We ran DFT-r2SCAN on Sn7Ge [P-43m] (+0.75% biaxial strain in the (110) plane) and found that its density of states within about 0.2 eV of the Fermi level is 0.060 states/eV per atom.